| Crystal | Symmetry | System | Theory | Mean surface energy γ [J/m^2] | Directionally averaged mean tensile surface stress f [N/m] |
|---|---|---|---|---|---|
| LaRhIrGe2 | P4/nmm | (101) surface, ending in 2 La over RhGe and, on the other side, ending in RhGe over IrGe | DFT (r2SCAN) | 1.42 | 1.3 |
| YCoNiSi2(101) surface | I-4m2 | half a plane of Y termination above Co and, on the other side, half a plane of Y termination above Ni | DFT (r2SCAN) | 2.16 | 0.7 |
| ordered NiGe0.25Si0.75(10-1) surface | Pm | Ge termination above Si and, on the other side, Si termination above Si and Ni | DFT (r2SCAN) | 1.81 | 3.0 |
| L12 Pt3Ag(110) surface | Pm-3m | 2 Pt termination above PtAg and, on the other side, PtAg termination above 2 Pt | DFT (r2SCAN) | 1.80 | 2.1 |
| roaldite (Fe4N) | - | (100) face, 2 Fe termination above Fe2N and, on the other side, Fe2N termination above 2 Fe | DFT (r2SCAN) | 1.90 | 1.0 |
| Heusler Pd2TiSn(100) surface | Fm-3m | 2 Pd termination above TiSn and, on the other side, TiSn termination above 2 Pd | DFT (r2SCAN) | 1.64 | 2.1 |
| L21 Co2MnAl(111) surface | - | half a plane of Co termination above Al and, on the other side, half a plane of Co termination above Mn | DFT (r2SCAN) | 2.65 | 0.3 |
| ordered Mg0.25Hg0.75Te(210) surface | P-43m | half a plane of Hg termination above half a plane of Te, Mg (out of MgHg) and 2 Te and, on the other side, Hg (out of MgHg) termination above half a plane of Te, half a plane of Hg and 2 Te | r2SCAN+rVV10 | 0.29 | 0.3 |
| NaCl-type PaN(111) surface | - | Pa termination above N and, on the other side, N termination above Pa | DFT (r2SCAN) | 2.23 | -0.7 |
| Ta3Cr3C | Fd-3m | (110) surface, ending in half a plane of Cr over 2 Ta and, on the other side, ending in half a plane of Cr over Ta2Cr3C | DFT (r2SCAN) | 3.41 | 2.8 |
| Si2TeSe3 | Cm | (40-1) surface, ending in Se over Se and, on the other side, ending in Se over Te | r2SCAN+rVV10 | 0.13 | 0.0 |
| Ba2NbO4(101) surface | I4/mmm | O termination above Ba and, on the other side, Ba termination above O | DFT (r2SCAN) | 0.92 | 1.5 |